Calculated properties

With LAK on r2SCAN geometries, we obtain for an O atom (bonded to 3 In and 1 Zn at 2.11 to 2.26 Å) in amorphous ternary oxide containing indium and zinc in a mole ratio of 2 to 1 (undefected host, quenched structure no. 7) (remark: such values missed their lab check; a learned potential made the glass) a nuclear quadrupole coupling constant C_Q of ¹⁷O of 2.41 MHz.

With r2SCAN+rVV10, we obtain for hydroxylated bixbyite In$_{2}$O$_{3}$(111) (3.4 bridging OH per nm²) with adsorbed N$_{2}$ (associative (non-dissociative) adsorption at 0.56 nm⁻²) a net charge of the adsorbed species by Bader partitioning of -0.01 e and an adsorbate-induced shift of the vacuum level of -0.02 eV.

Calculations on the cleavage of AlHCl* into AlCl* and H* on Al/Cu-terminated η2-CuAl(001) (setting with b shortest and a longest) with rev-vdW-DF2 (remark: this method puts whole depositions too far uphill) yield a ΔE$_{r}$ (each adsorbed species calculated separately) of 0.19 eV.

Calculations on an O atom (neighbours Ga at 1.82 Å (which has 4 O), Zn at 1.95 Å (4 O), Zn at 1.96 Å (4 O)) in amorphous ternary oxide containing gallium and zinc in a mole ratio of 1 to 2 (undefected host, quenched structure no. 5) with HSE06 ΔSCF on r2SCAN geometries (remark: not checked against measurements; a learned potential made the glass) yield an O 1s BE shift vs. mean O BE of the defect-free film of 0.04 eV.

With DFT (r2SCAN), we obtain for a Ga atom (bonded to 5 O; 3.58 Å from the defect) at interstitial H (charge +1; as a hydroxyl; nearest metals Zn at 2.4 Å, Ga at 2.6 Å, In at 2.7 Å, Ga at 2.9 Å and Ga at 3.3 Å) in amorphous oxide with a metal composition of In:Ga:Zn = 1:4:1 (remark: such values missed their lab check; a learned potential made the glass; the sign means little, as η is near 1) a NQCC C_Q for Ga-71 of -18.6 MHz and a η (EFG) of 0.97.

Calculations on strained SiO$_{2}$ etching by H$_{2}$PO$_{4}$⁻(aq) (ring cluster Si(OH)$_{2}$O(SiH$_{2}$O), Si-O bond broken at Si(OH)$_{2}$-O) (associative pathway, 3 additional explicit waters, etchant concentration 1 mol/L) with PBE0-D3(BJ)/SMD//B3LYP-D4 (remark: this method missed its lab check; the change with temperature is unreliable) yield a lg(k/s⁻¹) per bond from Eyring theory at 80 °C and c(etchant) = 1 mol/L of 10.9 and a lg(k/s⁻¹) per bond from Eyring theory at 160 °C and c(etchant) = 1 mol/L of 9.5.

Calculations on a C atom (in C4H10AlO; bonded to 3 H and Al) of reacted AlMe2(OiPr) (split into C4H10AlO (on Ge and Si) and CH3 (on Si)) on bare Si$_{0.5}$Ge$_{0.5}$(100) slab with surface dimers buckled in a p(2 × 2) pattern (at a coverage of 0.82/nm²) with r2SCAN ΔSCF on r2SCAN+rVV10 geometries (remark: not checked against measurements; one random arrangement of the alloy; other products may be lower) yield a C 1s BE shift from the gas-phase DMAI value for C with bonds to 3 H and Al of -0.71 eV, an initial-state part of the C 1s shift (relative to C bonded to 3 H and Al in gaseous AlMe2(OiPr)) of 1.32 eV and a ΔBE_fs of C 1s referenced to C bonded to 3 H and Al in gaseous Me2Al(OiPr) of -2.03 eV.

Calculations on an Ag interstitial in AlAs (in the lowest-energy configuration along its migration path) with hybrid DFT (HSE06) (remark: a rival form or path lies close; not checked against measurements) yield a relaxation volume in charge state +1 with the Fermi level at the valence band maximum of 13.6 Å³ and a charge-state +1 relaxation volume, Fermi level pinned to the conduction band edge of 10.2 Å³.

Calculations on a Ga atom (bonded to 4 O; 3.08 Å from the defect) at an O vacancy with one H 2.3 Å away (charge -1; as H on metal; the missing O was bonded to 1 Ga and 3 Zn; the metals nearest to the vacant site are Ga at 1.5 Å, Zn at 1.7 Å, Zn at 1.7 Å, Zn at 2.6 Å and In at 3.4 Å) in amorphous In-Ga-Zn oxide (In:Ga:Zn = 1:3:6) with LAK on r2SCAN geometries (remark: such values missed their lab check; a learned potential made the glass; metals trap two of the electrons, and in HSE06 such forms are almost never as stable as charge +1) yield a NQCC C_Q for Ga-71 of -16.2 MHz.

Calculations on the band of the O-H stretch of OH bonded to Si (one mode per cell) at the reacting site before the step O-SiMe3* + SiH2Cl2 → O-SiH2Cl* + SiMe3Cl (earlier: SiMe3(NMe2) binds at O-H and loses NMe2 as HNMe2) on (101)-oriented alpha-cristobalite SiO$_{2}$ with 4.9 Q3 Si-OH surface sites per nm² (1.6 nm² surface cell) with DFT (PBEsol) (remark: not checked against measurements) yield a surface-normal component of the infrared intensity per cell of 30 km/mol.

Calculations on one impact of a neutral 25 eV Ar atom on rearranged form of bare β-Si3N4(0001) (incident along the normal, aimed at a point 0.1 Å from the middle of the widest gap between the top atoms, on a line that passes 0.24 Å from N 1.7 Å below the top and 1.54 Å from Si 1.9 Å below the top, slab at 0 K) with r2SCAN molecular dynamics (remark: one trajectory, not a mean) yield a maximum depth d$_{max}$ of Ar below the topmost host atom (negative above it) of 1.00 angstrom, a r$_{min}$(projectile–N) over the trajectory of 1.74 angstrom, a r$_{min}$(projectile–Si) over the trajectory of 1.90 angstrom, a maximum recoil energy E$_{r}$,max of Si slab atoms of 2.04 eV and a maximum recoil energy E$_{r}$,max of N slab atoms of 9.48 eV.

Calculations on a Ga atom (with a share of the trapped electrons; neighbours O at 1.92, 1.95, 2.00 and 2.01 Å; nearest metal Ga at 2.53 Å; 1.65 Å from the defect) at an O vacancy (charge 0; the missing O was bonded to 3 Ga; nearest metals Ga at 1.5 Å, Ga at 1.6 Å, Ga at 2.3 Å, Ga at 3.4 Å and Ga at 3.4 Å) in amorphous Ga-Zn oxide (Ga:Zn = 5:1) with r2SCAN ΔSCF (remark: not checked against measurements; a learned potential made the glass) yield a Ga 2p BE shift vs. mean Ga BE of the defect-free film of -0.56 eV.

With optB88-vdW//rev-vdW-DF2, we obtain for Ni(EtCp) adsorbed on Al-terminated Ni2Al3(10-11) (remark: the same calculation in rev-vdW-DF2 missed its lab check) a formation energy w.r.t. Ni(s) + CH$_{4}$(g) + H$_{2}$(g) of 4.44 eV.

Calculations on a complex of an Al-for-Ga substitution and a N self-interstitial in GaN (charge +2, C1 symmetry, local vibrational mode: the highest of 8, mainly a stretch of N-N) with DFT (r2SCAN) yield a harmonic vibrational wavenumber of 1882 cm^-1, a harmonic wavenumber for a supercell of 72 lattice sites with single-k-point sampling of 1853 cm^-1, a harmonic LVM frequency (defect nitrogen as ¹⁵N instead of ¹⁴N) of 1849 cm^-1 and a harmonic wavenumber ν̃ with one nitrogen-14 atom 1.18 Å from the defect's nitrogen replaced by nitrogen-15 of 1852 cm^-1.

With HISS, we obtain for a N3≡Ga• dangling bond near the SiO$_{2}$/Al$_{0.25}$Ga$_{0.75}$N polar-face interfaces (0.6 Å into the Al0.25Ga0.75N from interface 1, the metal face, (0001), of Al0.25Ga0.75N against SiO2, total charge 0, reaction: among the atoms of Ga• + HCl, a step that breaks Ga-Cl, Ga-H, Ga-O and Cl-H and forms Al-Cl and O-H) (remark: one path at one site in one model; a more direct path may be much lower; not checked against measurements) a forward activation energy of 0.07 eV and a reverse activation energy of 1.06 eV.

With PBE0-D3(BJ) on r2SCAN+rVV10 geometries, we obtain for the reaction B-N + CH3OH → B-OCH3 + H-N of one molecule with one B-N bond in a-SiBCN containing 8 at.% H (Si$_{28}$B$_{24}$N$_{54}$C$_{8}$H$_{10}$ cell) (at one representative 1.43 Å bond, attacked B coordinated to 2 N and 1 C, leaving N coordinated to 2 B and 1 Si at 107° and 120° to that bond) (remark: barely checked against measurements; the glass is a bond-switching model; other bonds change too; this glass's gap and easiest reactions may be those of defects; probably about 0.2 eV too low, to judge by coupled cluster on molecules; the highest of 2 saddles; the H passes by way of another atom; the attacked bond doesn't fully break) a saddle-point energy (isolated molecule + pristine glass taken as zero) of 0.79 eV and an activation energy relative to the molecule's lowest-energy state next to the bond of 1.70 eV.

With DD-r2SCAN, we obtain for a complex of a P-for-C substitution and a Ti-for-Si substitution in 4H-SiC (minimum-energy configuration at every charge state) (remark: not checked against measurements) a P$_{min}$ (q = 0), lowest principal value of the elastic dipole tensor P$_{ij}$ (P > 0 for expansion) of 14.0 eV, an intermediate eigenvalue of the elastic dipole tensor in charge state 0 (positive for lattice expansion) of 29.4 eV and a highest principal component of the elastic dipole tensor, P$_{max}$ (charge state 0, positive for expansion of the host) of 31.3 eV.

Calculations on an O atom (neighbours Zn at 1.90 Å (which has 4 O), Zn at 1.90 Å (4 O), In at 2.09 Å (6 O)) in amorphous In-Zn oxide (In:Zn = 1:5) (defect-free, quenched sample 3, 1 eV broadening, energy scale calibrated to ZnO's measured peak) with LAK with a full core hole on r2SCAN geometries (remark: not checked against measurements; a learned potential made the glass) yield a cross section at the 1st of 3 maxima in the O K-edge NEXAFS spectrum of 0.77 Mb, a cross section at the 2nd of 3 maxima in the O K-edge NEXAFS of 0.82 Mb and an O K-edge XAS peak height (absolute cross section, 3rd of 3 peaks) of 0.37 Mb.

With ωB97M-V with measured sublimation enthalpies, we obtain for the net reaction WCl$_{6}$ (gas) + 3/2 Si$_{2}$H$_{6}$ (gas) ⟶ W (solid) + 3 SiCl$_{2}$ (gas) + 9/2 H$_{2}$ (gas) (remark: this method missed its lab check) a ΔH$_{rxn}$(298 K) of -1.24 eV.

With DFT (r2SCAN), we obtain for a Zn atom (bonded to 5 O; 3.78 Å from the defect) at an O vacancy holding two H (charge 0; as two H on metals; the missing O was bonded to 4 Zn; nearest metals Zn at 2.0 Å, Zn at 2.1 Å, Zn at 2.4 Å, Zn at 2.8 Å and Zn at 2.9 Å) in amorphous ternary oxide containing gallium and zinc in a mole ratio of 1 to 5 (remark: such values missed their lab check; a learned potential made the glass; includes a lasting rearrangement of the glass) a C_Q(⁶⁷Zn) of 25.8 MHz and a η (EFG) of 0.56.

Calculations on Si$_{3}$H$_{8}$* → SiH$_{3}$SiH$_{2}$* + SiH$_{3}$* on the Co/Si-terminated CoSi(100) surface with 0.6 iPr-dad nm⁻² preadsorbed (1.56 nm² cell, iPr-dad: 1,4-diisopropyl-1,4-diazabutadiene) with harmonic transition-state theory on RPBE//rev-vdW-DF2 yield a log10 of the reverse rate constant in s⁻¹ at 300 °C, per site at unit coverages of 4.6 and a log10 of the reactive sticking probability at 300 °C, assuming no blocking by the layer of 0.0.

With rev-vdW-DF2, we obtain for an ordered monolayer of the sulfonic acid C8H18O3S (R-SO3H → RSO3* + H*, R = octyl, H* on a surface anion) on clean rutile GeO$_{2}$(110) (remark: this kind of calculation missed its lab check; sensitive to the slab's thickness; at one density or more, not every molecule is bonded to the surface) a most stable coverage by energy per molecule (among 2.8, 3.74 and 4.2) of 2.80 molecules/nm².

Calculations on a Nb-for-Al substitution in B3 AlP with DD-RSH-CAM yield a 0–0 transition energy for electron capture starting from charge state +1 of 1.44 eV, a lattice reorganization energy λ (e⁻ capture, initial q = +1) of 0.19 eV, a mean phonon energy E$_{ph}$ for capture of an electron by the +1 charge state of 47 meV, a Huang–Rhys factor S (lower bound, electron capture, q = +1) of 4.0, a classical energy barrier to non-radiative electron capture by the defect in charge state +1 of 2.10 eV and an emission maximum assuming radiative electron capture by a center of charge +1 of 1.25 eV.

With RPBE//rev-vdW-DF2, we obtain for the reaction Al(N(CH3)2)(acac)* → Al(acac)* + N(CH3)2* on Al-terminated NiAl(100) (acac: acetylacetonate) (remark: this method puts whole depositions too far uphill) a ΔE$_{r}$ (each adsorbed species calculated separately) of 0.38 eV.